Cu2HgSiSe4 [I-42m, no. 121], hole-type charge carriers by r²SCAN + SOC (remark: The undoped crystal's own electrons and holes change the coefficient by 10 μV/K or more up to 10¹⁸ per cm³ at 300 K, up to 10¹⁹ at 600 K and up to 10²⁰ at 900 K, and the second set's often at heavier doping and lower temperature too. Those values, of which some even have their sign reversed, hang on the gap, and on giving electrons and holes the same relaxation time. r2SCAN usually makes a gap too narrow. HSE06 gives these bands a gap of 0.88 eV) → peak τ-scaled power factor σS²/τ at room temperature under the constraint abs(S) ≥ 100 μV K⁻¹ 16 ×10¹⁰ W/(m K² s)
LaGaO3 [Imma, no. 74], negative charge carriers (e⁻) by HSE06 + SOC → (PF/τ)_max (300 K) 2.7 ×10¹⁰ W/(m K² s), (PF/τ)_max (600 K) 7.9 ×10¹⁰ W/(m K² s), (PF/τ)_max (900 K) 23 ×10¹⁰ W/(m K² s)
Ba2BiSbO6 [R-3], electrons by r²SCAN + SOC → (PF/τ)_max (300 K) 9.5 ×10¹⁰ W/(m K² s), (PF/τ)_max (600 K) 31 ×10¹⁰ W/(m K² s), (PF/τ)_max (900 K) 53 ×10¹⁰ W/(m K² s)
Be4Si2O7(OH)2 [Cmc2_1, no. 36], negative charge carriers (e⁻) by r²SCAN + SOC → (PF/τ)_max (300 K) 3.0 ×10¹⁰ W/(m K² s), (PF/τ)_max (600 K) 8.4 ×10¹⁰ W/(m K² s), (PF/τ)_max (900 K) 15 ×10¹⁰ W/(m K² s)
Ba4O3 [P-43m], holes by HSE06 + SOC → peak τ-scaled power factor σS²/τ at room temperature under the constraint abs(S) ≥ 100 μV K⁻¹ 13 ×10¹⁰ W/(m K² s)
ZnCN2 [R-3m, no. 166], negative charge carriers (e⁻) by r²SCAN + SOC → (PF/τ)_max (300 K) 11 ×10¹⁰ W/(m K² s), (PF/τ)_max (600 K) 31 ×10¹⁰ W/(m K² s), (PF/τ)_max (900 K) 56 ×10¹⁰ W/(m K² s)
CdBeTe2 [Pmn2_1, no. 31], hole-type charge carriers by r²SCAN + SOC → peak τ-scaled power factor σS²/τ at room temperature under the constraint abs(S) ≥ 100 μV K⁻¹ 5.0 ×10¹⁰ W/(m K² s)
Ba2CaWO6 [I4/m, no. 87], negative charge carriers (e⁻) by HSE06 + SOC → (PF/τ)_max (300 K) 15 ×10¹⁰ W/(m K² s), (PF/τ)_max (600 K) 41 ×10¹⁰ W/(m K² s), (PF/τ)_max (900 K) 61 ×10¹⁰ W/(m K² s)
K3BaCu7S6 [C2/m, no. 12], negative charge carriers (e⁻) by r²SCAN + SOC (remark: The undoped crystal's own electrons and holes change the coefficient by 10 μV/K or more up to 10¹⁹ per cm³ at 600 K and up to 10²⁰ at 900 K, and the second set's often at heavier doping and lower temperature too. Those values hang on the gap, and on giving electrons and holes the same relaxation time. r2SCAN usually makes a gap too narrow. HSE06 gives these bands a gap of 1.12 eV) → (PF/τ)_max (300 K) 6.8 ×10¹⁰ W/(m K² s), (PF/τ)_max (600 K) 13 ×10¹⁰ W/(m K² s), (PF/τ)_max (900 K) 17 ×10¹⁰ W/(m K² s)
Sr6ScAl(BO3)6 [R-3], holes by r²SCAN + SOC (remark: The holes are so heavy that they may hop rather than move in bands, which the calculation assumes) → (PF/τ)_max (300 K) 4.5 ×10¹⁰ W/(m K² s), (PF/τ)_max (600 K) 4.8 ×10¹⁰ W/(m K² s), (PF/τ)_max (900 K) 4.5 ×10¹⁰ W/(m K² s)
Ga2GeSe [I-42d, no. 122], negative charge carriers (e⁻) by HSE06 + SOC → (PF/τ)_max (300 K) 9.9 ×10¹⁰ W/(m K² s), (PF/τ)_max (600 K) 32 ×10¹⁰ W/(m K² s), (PF/τ)_max (900 K) 62 ×10¹⁰ W/(m K² s)
MgIn2O4 [Imma], electrons by HSE06 + SOC → (PF/τ)_max (300 K) 2.1 ×10¹⁰ W/(m K² s), (PF/τ)_max (600 K) 5.8 ×10¹⁰ W/(m K² s), (PF/τ)_max (900 K) 10 ×10¹⁰ W/(m K² s)
Sr4Al6O12Se [I-43m, no. 217], negative charge carriers (e⁻) by HSE06 + SOC → (PF/τ)_max (300 K) 2.7 ×10¹⁰ W/(m K² s), (PF/τ)_max (600 K) 7.4 ×10¹⁰ W/(m K² s), (PF/τ)_max (900 K) 13 ×10¹⁰ W/(m K² s)
MgBeS2 [I-42d, no. 122], hole-type charge carriers by HSE06 + SOC → peak τ-scaled power factor σS²/τ at room temperature under the constraint abs(S) ≥ 100 μV K⁻¹ 18 ×10¹⁰ W/(m K² s)
As2Te2Se [R-3m, no. 166], negative charge carriers (e⁻) by r²SCAN + SOC (remark: The undoped crystal's own electrons and holes change the coefficient by 10 μV/K or more up to 10¹⁸ per cm³ at 600 K and up to 10¹⁹ at 900 K, and the second set's often at heavier doping and lower temperature too. Those values hang on the gap, and on giving electrons and holes the same relaxation time. r2SCAN usually makes a gap too narrow. HSE06 gives these bands a gap of 0.62 eV) → (PF/τ)_max (300 K) 20 ×10¹⁰ W/(m K² s), (PF/τ)_max (600 K) 72 ×10¹⁰ W/(m K² s), (PF/τ)_max (900 K) 130 ×10¹⁰ W/(m K² s)
zircon-type YAsO4, negative charge carriers (e⁻) by HSE06 + SOC → (PF/τ)_max (300 K) 2.8 ×10¹⁰ W/(m K² s), (PF/τ)_max (600 K) 7.8 ×10¹⁰ W/(m K² s), (PF/τ)_max (900 K) 14 ×10¹⁰ W/(m K² s)
CdGa2SnAs4 [I-42m, no. 121], negative charge carriers (e⁻) by HSE06 + SOC → peak τ-scaled power factor σS²/τ at 600 K under the constraint abs(S) ≥ 100 μV K⁻¹ 2.2 ×10¹⁰ W/(m K² s), peak τ-scaled power factor σS²/τ at 900 K under the constraint abs(S) ≥ 100 μV K⁻¹ 4.7 ×10¹⁰ W/(m K² s)
CaTi2O5 [C2, no. 5], negative charge carriers (e⁻) by HSE06 + SOC → (PF/τ)_max (300 K) 5.4 ×10¹⁰ W/(m K² s), (PF/τ)_max (600 K) 14 ×10¹⁰ W/(m K² s), (PF/τ)_max (900 K) 22 ×10¹⁰ W/(m K² s)
RuAl2 [I4/mmm, no. 139], hole-type charge carriers by HSE06 + SOC → peak τ-scaled power factor σS²/τ at room temperature under the constraint abs(S) ≥ 100 μV K⁻¹ 8.4 ×10¹⁰ W/(m K² s), peak τ-scaled power factor σS²/τ at 600 K under the constraint abs(S) ≥ 100 μV K⁻¹ 42 ×10¹⁰ W/(m K² s)
Hf2Ni2AlSb [I-42d], electrons by r²SCAN + SOC (remark: The undoped crystal's own electrons and holes change the coefficient by 10 μV/K or more up to 10¹⁸ per cm³ at 600 K and up to 10¹⁹ at 900 K, and the second set's often at heavier doping and lower temperature too. Those values hang on the gap, and on giving electrons and holes the same relaxation time. HSE06 gives these bands a gap of 0.59 eV) → (PF/τ)_max (300 K) 14 ×10¹⁰ W/(m K² s), (PF/τ)_max (600 K) 35 ×10¹⁰ W/(m K² s), (PF/τ)_max (900 K) 61 ×10¹⁰ W/(m K² s)
Ca2BN2H [Pnma, no. 62], negative charge carriers (e⁻) by r²SCAN + SOC → (PF/τ)_max (300 K) 10 ×10¹⁰ W/(m K² s), (PF/τ)_max (600 K) 24 ×10¹⁰ W/(m K² s), (PF/τ)_max (900 K) 34 ×10¹⁰ W/(m K² s)
cubic perovskite CsCaBr3 [Pm-3m, no. 221], negative charge carriers (e⁻) by r²SCAN + SOC → (PF/τ)_max (300 K) 18 ×10¹⁰ W/(m K² s), (PF/τ)_max (600 K) 50 ×10¹⁰ W/(m K² s), (PF/τ)_max (900 K) 83 ×10¹⁰ W/(m K² s)
InGa2As3 [Cc], electrons by HSE06 + SOC → (PF/τ)_max (300 K) 0.88 ×10¹⁰ W/(m K² s), (PF/τ)_max (600 K) 2.9 ×10¹⁰ W/(m K² s), (PF/τ)_max (900 K) 11 ×10¹⁰ W/(m K² s)
Ba2NF [R-3m, no. 166], negative charge carriers (e⁻) by r²SCAN + SOC (remark: The undoped crystal's own electrons and holes change the coefficient by 10 μV/K or more up to 10¹⁸ per cm³ at 900 K, and the second set's often at heavier doping and lower temperature too. Those values hang on the gap, and on giving electrons and holes the same relaxation time. r2SCAN usually makes a gap too narrow. HSE06 gives these bands a gap of 1.89 eV) → (PF/τ)_max (300 K) 11 ×10¹⁰ W/(m K² s), (PF/τ)_max (600 K) 31 ×10¹⁰ W/(m K² s), (PF/τ)_max (900 K) 56 ×10¹⁰ W/(m K² s)
double perovskite Ba2DySbO6, negative charge carriers (e⁻) by r²SCAN + SOC → peak τ-scaled power factor σS²/τ at room temperature under the constraint abs(S) ≥ 100 μV K⁻¹ 2.6 ×10¹⁰ W/(m K² s), peak τ-scaled power factor σS²/τ at 600 K under the constraint abs(S) ≥ 100 μV K⁻¹ 22 ×10¹⁰ W/(m K² s)
Pd2Sb [Cmc21], electrons by HSE06 + SOC → (PF/τ)_max (300 K) 0.33 ×10¹⁰ W/(m K² s), (PF/τ)_max (600 K) 0.074 ×10¹⁰ W/(m K² s)
Mg2AsPO7 [Cm, no. 8], negative charge carriers (e⁻) by r²SCAN + SOC → (PF/τ)_max (300 K) 2.9 ×10¹⁰ W/(m K² s), (PF/τ)_max (600 K) 8.0 ×10¹⁰ W/(m K² s), (PF/τ)_max (900 K) 14 ×10¹⁰ W/(m K² s)
Mg3Si2O5(OH)4 [P31m, no. 157], negative charge carriers (e⁻) by HSE06 + SOC → (PF/τ)_max (300 K) 3.0 ×10¹⁰ W/(m K² s), (PF/τ)_max (600 K) 8.2 ×10¹⁰ W/(m K² s), (PF/τ)_max (900 K) 15 ×10¹⁰ W/(m K² s)
Sr3(BO3)As [P6_3/mmc, no. 194], negative charge carriers (e⁻) by r²SCAN + SOC → peak τ-scaled power factor σS²/τ at room temperature under the constraint abs(S) ≥ 100 μV K⁻¹ 2.3 ×10¹⁰ W/(m K² s)
InAs3O9 [Cc, no. 9], negative charge carriers (e⁻) by r²SCAN + SOC → (PF/τ)_max (300 K) 2.8 ×10¹⁰ W/(m K² s), (PF/τ)_max (600 K) 7.8 ×10¹⁰ W/(m K² s), (PF/τ)_max (900 K) 14 ×10¹⁰ W/(m K² s)
half-Heusler NbRuSb [F-43m, no. 216], negative charge carriers (e⁻) by HSE06 + SOC → (PF/τ)_max (300 K) 7.7 ×10¹⁰ W/(m K² s), (PF/τ)_max (600 K) 31 ×10¹⁰ W/(m K² s), (PF/τ)_max (900 K) 65 ×10¹⁰ W/(m K² s)
Sn2TeSe6 [C2/m, no. 12], negative charge carriers (e⁻) by HSE06 + SOC → (PF/τ)_max (300 K) 9.8 ×10¹⁰ W/(m K² s), (PF/τ)_max (600 K) 29 ×10¹⁰ W/(m K² s), (PF/τ)_max (900 K) 47 ×10¹⁰ W/(m K² s)